{"compound": "AlSiP", "space_group": "P3m1", "method": "r2SCAN+SOC", "intrinsic S_aa(600 K) [μV K⁻¹]": -50, "intrinsic S_aa(900 K) [μV K⁻¹]": -72, "undoped c-axis Seebeck coefficient at 600 K [μV K⁻¹]": -1018, "undoped c-axis Seebeck coefficient at 900 K [μV K⁻¹]": -605}
{"compound": "CaSr2BaSb2O", "space_group": "I4mm, tetragonal", "method": "r2SCAN+rVV10 and r2SCAN", "wavenumber of the most intense infrared band [cm⁻¹]": 292, "integrated IR intensity (strongest peak) [km/mol]": 1417, "total IR intensity [km/mol]": 3189, "maximum polar-mode LO frequency ω_LO [cm⁻¹]": 337}
{"compound": "CeLiP4O12", "space_group": "C2/c, monoclinic", "method": "r2SCAN+U and HSE06", "static dielectric constant": 6}
{"compound": "SnTi2CaO6", "space_group": "Amm2, orthorhombic", "system": "negative charge carriers (e⁻)", "method": "r2SCAN+SOC", "S (900 K, doping 1e+18 cm⁻³) [μV K⁻¹]": -723, "S (900 K, doping 1e+19 cm⁻³) [μV K⁻¹]": -525, "S (900 K, doping 1e+20 cm⁻³) [μV K⁻¹]": -327, "S (900 K, doping 1e+21 cm⁻³) [μV K⁻¹]": -130}
{"compound": "BiS2", "space_group": "P21", "method": "r2SCAN and r2SCAN+rVV10", "n_b": 3.386, "n (E ∥ z)": 3.402, "refractive index for light polarized along the a axis": 3.625}
{"compound": "GaCa3P3", "space_group": "Cmce, orthorhombic", "method": "r2SCAN meta-GGA", "average self-force constant of Ca [N/m]": 72, "average self-force constant of Ga [N/m]": 164, "average self-force constant of P [N/m]": 110}
{"compound": "NdKTe4", "space_group": "P4/nbm, tetragonal", "method": "r2SCAN+rVV10", "vibrational free energy at 50 K [meV/atom]": 17, "vibrational free energy at 100 K [meV/atom]": 9, "vibrational free energy at 200 K [meV/atom]": -22, "vibrational free energy at 298 K [meV/atom]": -64, "vibrational free energy at 600 K [meV/atom]": -239, "vibrational free energy at 1000 K [meV/atom]": -531}
{"compound": "D03 WTa3", "method": "r2SCAN meta-GGA", "SC transition temperature (mu star = 0.10) [K]": 4.4, "SC transition temperature (mu star = 0.16) [K]": 2.1}
{"compound": "CdGeAsP", "space_group": "Cc, monoclinic", "system": "negative charge carriers (e⁻)", "method": "r2SCAN+SOC", "remark": "The undoped crystal's own electrons and holes change the coefficient by 10 μV/K or more up to 10¹⁸ per cm³ at 900 K, and the second set's often at heavier doping and lower temperature too. Those values hang on the gap, and on giving electrons and holes the same relaxation time. r2SCAN usually makes a gap too narrow. HSE06 gives these bands a gap of 1.06 eV", "S (900 K, doping 1e+18 cm⁻³) [μV K⁻¹]": -303, "S (900 K, doping 1e+19 cm⁻³) [μV K⁻¹]": -162, "S (900 K, doping 1e+20 cm⁻³) [μV K⁻¹]": -143}
{"compound": "C4H8Li2O8", "space_group": "P-1, triclinic", "method": "r2SCAN+rVV10", "rms atomic displacement of lithium per Cartesian direction at 298 K [Å]": 0.138, "rms atomic displacement of hydrogen per Cartesian direction at 298 K [Å]": 0.168, "rms atomic displacement of carbon per Cartesian direction at 298 K [Å]": 0.113, "rms atomic displacement of oxygen per Cartesian direction at 298 K [Å]": 0.135}
{"compound": "SrPtTeO6", "space_group": "P312", "method": "r2SCAN meta-GGA", "remark": "signs depend on the cell's orientation", "piezoelectric constant d14 [pC/N]": -2.8, "piezoelectric constant d22 [pC/N]": -2.5}
{"compound": "columbite Nb2CoO6", "method": "r2SCAN+U and HSE06", "ε_∞": 4.93, "lattice contribution to the static dielectric constant": 18.9, "refr. index": 2.22, "birefringence δ": 0.117, "R (below E_g)": 0.144, "electronic contribution to the polarizability [Å³ per formula unit]": 13.9}
{"compound": "ZrSn2Se4", "space_group": "Pbam", "method": "r2SCAN+SOC", "remark": "The undoped crystal's own electrons and holes change the coefficient by 10 μV/K or more up to 10¹⁸ per cm³ at 600 K and up to 10¹⁹ at 900 K, and the second set's often at heavier doping and lower temperature too. Those values hang on the gap, and on giving electrons and holes the same relaxation time. r2SCAN usually makes a gap too narrow. HSE06 gives these bands a gap of 0.99 eV", "intrinsic Seebeck coefficient at 600 K with DOS scattering [μV K⁻¹]": 308, "intrinsic Seebeck coefficient at 900 K with DOS scattering [μV K⁻¹]": 147}
{"compound": "ThSe3", "space_group": "P2_1/m, monoclinic", "system": "temperature: 600 K", "method": "r2SCAN+rVV10", "lattice contribution to the thermal conductivity along a within one grain of size 100 nm [W/m-K]": 1.2, "lattice contribution to the thermal conductivity along b within one grain of size 100 nm [W/m-K]": 1.6, "phonon thermal conductivity in the c direction inside one 100 nm grain [W/m-K]": 0.27}
{"compound": "NiPS4", "space_group": "P-1, triclinic", "method": "r2SCAN+rVV10 and PBEsol+U", "static dielectric constant": 10}
{"compound": "Ir2ZrK3O9", "space_group": "P6_3/mmc, hexagonal", "method": "r2SCAN meta-GGA", "average self-force constant of K [N/m]": 43, "average self-force constant of Zr [N/m]": 221, "average self-force constant of Ir [N/m]": 679, "average self-force constant of O [N/m]": 188}
{"compound": "orthorhombic-I ZrO2", "method": "r2SCAN meta-GGA", "average self-force constant of Zr [N/m]": 338, "average self-force constant of O [N/m]": 211}
{"compound": "Hf3N4", "space_group": "C2/m", "experiment": "Hf3N4 (amorphous): static permittivity = 30 (film, grown by atomic layer deposition)", "method": "r2SCAN meta-GGA", "static dielectric constant": 43}
{"compound": "Al4TiO8", "space_group": "C2/m", "method": "r2SCAN meta-GGA", "average linear TEC at T = 1300 K [×10⁻⁶ K⁻¹]": 7.1}
{"compound": "NiSO4", "space_group": "Pmn2_1, orthorhombic", "system": "temperature: 300 K", "method": "r2SCAN+U", "frequency below which phonons contribute 50% of κ_L in 100 nm grains [cm⁻¹]": 95, "frequency below which phonons contribute 90% of κ_L in 100 nm grains [cm⁻¹]": 193}
{"compound": "SnBa", "space_group": "Cmcm, orthorhombic", "method": "r2SCAN+SOC", "remark": "The undoped crystal's own electrons and holes change the coefficient by 10 μV/K or more up to 10²⁰ per cm³ at 300 K, up to 10²⁰ at 600 K and up to 10²¹ at 900 K, and the second set's often at heavier doping and lower temperature too. Those values, of which some even have their sign reversed, hang on the overlap, and on giving electrons and holes the same relaxation time. r2SCAN can close a real gap. HSE06 gives these bands no gap", "undoped c-axis Seebeck coefficient at 300 K [μV K⁻¹]": -3, "undoped c-axis Seebeck coefficient at 600 K [μV K⁻¹]": -7, "undoped c-axis Seebeck coefficient at 900 K [μV K⁻¹]": -19}
{"compound": "Sr2NCl", "space_group": "R-3m, rhombohedral", "system": "p-type carriers", "method": "r2SCAN+SOC", "remark": "The holes are so heavy that they may hop rather than move in bands, which the calculation assumes", "(PF/τ)_max (300 K) [×10¹⁰ W/(m K² s)]": 15, "(PF/τ)_max (600 K) [×10¹⁰ W/(m K² s)]": 22, "(PF/τ)_max (900 K) [×10¹⁰ W/(m K² s)]": 24}
{"compound": "CuGd2KSe4", "space_group": "Cmcm, orthorhombic", "method": "r2SCAN+rVV10", "c_V(298 K) [J/g·K]": 0.263}
{"compound": "Ta2Ba4O9", "space_group": "P6_3/m, hexagonal", "system": "Ta 4f7/2 core level", "method": "HSE06 hybrid DFT", "binding energy with respect to the top of the valence band [eV]": 22.27}
{"compound": "CdI2-type ZrTe2", "method": "r2SCAN+rVV10", "first moment of the normalized phonon density of states [cm⁻¹]": 114, "first-moment Debye temperature [K]": 218, "width of the largest phonon bandgap [cm⁻¹]": 0, "zero-point energy [meV/atom]": 21.2, "c_V(298 K) [J/g·K]": 0.210}
{"compound": "Ga2Cu2Te3S", "space_group": "C2, monoclinic", "method": "r2SCAN+SOC", "remark": "The undoped crystal's own electrons and holes change the coefficient by 10 μV/K or more up to 10¹⁸ per cm³ at 900 K, and the second set's often at heavier doping and lower temperature too. Those values hang on the gap, and on giving electrons and holes the same relaxation time. r2SCAN usually makes a gap too narrow. HSE06 gives these bands a gap of 1.36 eV", "largest principal value of the undoped σ/τ tensor at 600 K [×10¹⁸ per Ω m s]": 0.0025, "largest principal value of the undoped σ/τ tensor at 900 K [×10¹⁸ per Ω m s]": 0.060, "relaxation-time-normalized conductivity at 600 K (undoped, second-highest principal value) [×10¹⁸ per Ω m s]": 0.0022, "relaxation-time-normalized conductivity at 900 K (undoped, second-highest principal value) [×10¹⁸ per Ω m s]": 0.052, "undoped σ/τ along the least conducting axis at 600 K [×10¹⁸ per Ω m s]": 0.0021, "undoped σ/τ along the least conducting axis at 900 K [×10¹⁸ per Ω m s]": 0.047}
{"compound": "Nb4SrBaO12", "space_group": "P4/mmm, tetragonal", "system": "negative charge carriers (e⁻)", "method": "r2SCAN+SOC", "S (600 K, doping 1e+18 cm⁻³) [μV K⁻¹]": -658, "S (600 K, doping 1e+19 cm⁻³) [μV K⁻¹]": -461, "S (600 K, doping 1e+20 cm⁻³) [μV K⁻¹]": -270, "S (600 K, doping 1e+21 cm⁻³) [μV K⁻¹]": -107}
{"compound": "ZrScCuSe4", "space_group": "Imma, orthorhombic", "method": "r2SCAN meta-GGA", "rms atomic displacement of copper per Cartesian direction at 0 K [Å]": 0.050, "rms atomic displacement of scandium per Cartesian direction at 0 K [Å]": 0.048, "rms atomic displacement of zirconium per Cartesian direction at 0 K [Å]": 0.041, "rms atomic displacement of selenium per Cartesian direction at 0 K [Å]": 0.042}
{"compound": "RuTbSi", "space_group": "Pnma, orthorhombic", "method": "r2SCAN meta-GGA", "free-carrier plasma frequency [eV]": 2.9, "root-mean-square Fermi velocity [×10⁶ m/s]": 0.27, "DOS at E_F summed over both spin channels [per eV per atom]": 0.80, "electron-phonon coupling parameter λ_ep": 0.57, "transport electron-phonon coupling constant": 0.57, "phonon energy at 50% of the integrated transport EPC strength λ_tr [meV]": 16}
{"compound": "LaPS", "space_group": "Pnma, orthorhombic", "method": "r2SCAN meta-GGA", "maximum polar-mode LO frequency ω_LO [cm⁻¹]": 385}
{"compound": "Ba8Bi4O17", "space_group": "Cm", "method": "r2SCAN meta-GGA", "max. electronic part of the linear EO coefficient r [pm/V]": 8.76}
{"compound": "AgCsF3", "space_group": "I4/mcm, tetragonal", "system": "temperature: 300 K", "method": "r2SCAN meta-GGA", "phonon thermal conductivity [W/m-K]": 1.7, "isotope-pure lattice thermal conductivity (LTC) [W/m-K]": 1.7, "phonon thermal conductivity κ_ph in grains of size 100 nm [W/m-K]": 1.5, "lattice contribution to the thermal diffusivity [mm²/s]": 0.78, "constant-volume heat capacity [MJ/(m³ K)]": 2.15, "heat-capacity-weighted relative anharmonic linewidth (% of phonon frequency)": 6.1}